First-principles data

monoclinic Hf₄S₂Se₅Te in #6, neutral V_Se center (site 2 of 5), 48-atom host supercell, chemical potentials taken from the elemental phases / r2SCAN+D3(BJ) (remark: doubtful) / formation enthalpy 3.90 eV
tetragonal BaMgAg in #129, neutral V_Ag center, 24-atom host supercell, chemical potentials taken from the elemental phases / DFT-HSE06 (remark: doubtful: it includes the strain energy of another functional's geometry) / formation enthalpy 0.87 eV
hexagonal BaAu₃Bi₃ in #176, neutral V_Bi center, 28-atom host supercell, chemical potentials taken from the elemental phases / DFT-HSE06 (remark: doubtful: it includes the strain energy of another functional's geometry) / formation enthalpy 1.02 eV
orthorhombic CaNi₅Al₇ in #44, neutral Al_Ni center (next to 6 Al and 4 Ni), 26-atom host supercell, chemical potentials taken from the elemental phases / DFT-r2SCAN / formation enthalpy -0.28 eV
tetragonal KAcCl₄ in #123, neutral Hᵢ center, 24-atom host supercell, chemical potentials taken from the elemental phases / DFT-PBEsol / formation enthalpy 2.22 eV
tetragonal PtAu₂ in #139, neutral Auᵢ center, 27-atom host supercell, Pt-rich regime / DFT-HSE06 (remark: doubtful: it includes the strain energy of another functional's geometry) / formation enthalpy 6.12 eV
tetragonal Y₅Pt₂Ag in #140, neutral Y_Ag center, 32-atom host supercell, chemical potentials taken from the elemental phases / DFT-HSE06 (remark: doubtful: it includes the strain energy of another functional's geometry) / formation enthalpy 1.75 eV
CaLa3In12 in P4/mmm, neutral La vacancy (site 1 of 2), 32-atom cell, from the pure elements / SOGGA11 (remark: doubtful: it includes the strain energy of another functional's geometry) / formation enthalpy 2.45 eV
trigonal Ga₃Al₃P₄As₂ in #156, neutral V_Ga center (site 1 of 3), 48-atom host supercell, chemical potentials taken from the elemental phases / DFT-PBEsol / formation enthalpy 4.23 eV
trigonal ZrPdAs in #157, neutral Asᵢ center, 27-atom host supercell, chemical potentials taken from the elemental phases / vdW-DF3-opt2 (remark: doubtful: it includes the strain energy of another functional's geometry) / formation enthalpy 3.06 eV
trigonal ordered Ge₁.₅Si₃.₅C in #156, neutral V_Ge center (next to 4 Si), 48-atom host supercell, chemical potentials taken from the elemental phases / SCAN (remark: doubtful: it includes the strain energy of another functional's geometry) / formation enthalpy 1.89 eV
Fe2Pt5Ni5 in C2/m, neutral Pt vacancy (next to 2 Fe, 7 Ni and 3 Pt), 36-atom cell, from the pure elements / MACE-MPA-0 (machine-learned potential) / formation enthalpy 1.78 eV
Ba3Hf2MnO9 in P-3m1, neutral Hf vacancy, 30-atom cell, from the pure elements / BEEF-vdW (remark: doubtful: it includes the strain energy of another functional's geometry) / formation enthalpy 14.26 eV
monoclinic Cd₄Hg₂Se₅Te in #8, neutral V_Cd center (site 2 of 4), 36-atom host supercell, chemical potentials taken from the elemental phases / DFT-r2SCAN / formation enthalpy 3.29 eV
rhombohedral LaYAsSb in #160, neutral Sb_As center, 28-atom host supercell, chemical potentials taken from the elemental phases / DFT-HSE06 (remark: doubtful: it includes the strain energy of another functional's geometry) / formation enthalpy 0.71 eV
triclinic Hf₂Ta₂C₃ in #2, neutral Hfᵢ center, 35-atom host supercell, chemical potentials taken from the elemental phases / r2SCAN+SOC (remark: doubtful: it includes the strain energy of another functional's geometry) / formation enthalpy 8.09 eV
tetragonal HfPd₁₄Ag in #123, neutral V_Pd center (site 1 of 5), 32-atom host supercell, chemical potentials taken from the elemental phases / mBEEF (remark: doubtful: it includes the strain energy of another functional's geometry) / formation enthalpy 1.42 eV
trigonal ordered Sn₀.₂₅Ge₀.₁₂₅Si₀.₆₂₅ in #156, neutral Si_Ge center (site 2 of 2), 64-atom host supercell, chemical potentials taken from the elemental phases / DFT (LDA) (remark: doubtful: it includes the strain energy of another functional's geometry) / formation enthalpy 0.08 eV
SrY2Ni4Ga2 in C2/m, neutral Ni vacancy (9-fold site), 27-atom cell, from the pure elements / r2SCAN+rVV10 / formation enthalpy 1.39 eV
tetragonal Y₂Pt₂Bi in #127, neutral Pt_Y center, 30-atom host supercell, chemical potentials taken from the elemental phases / r2SCAN+SOC (remark: doubtful: it includes the strain energy of another functional's geometry) / formation enthalpy 3.11 eV
cubic RuPdGa₂ in #225, neutral Ga_Pd center, 32-atom host supercell, chemical potentials taken from the elemental phases / r2SCAN+SOC / formation enthalpy 2.62 eV
tetragonal LiCuAl₂Se₄ in #121, neutral V_Li center, 32-atom host supercell, chemical potentials taken from the elemental phases / WC (remark: doubtful: it includes the strain energy of another functional's geometry) / formation enthalpy 2.42 eV
monoclinic Ga₅AlN₅P in #8, neutral V_N center (site 3 of 5), 36-atom host supercell, chemical potentials taken from the elemental phases / MACE-MPA-0 (machine-learned potential) / formation enthalpy 2.31 eV
hexagonal NbCo in #194, neutral V_Nb center (6-fold site), 36-atom host supercell, Nb-rich regime / DFT-r2SCAN / formation enthalpy 2.79 eV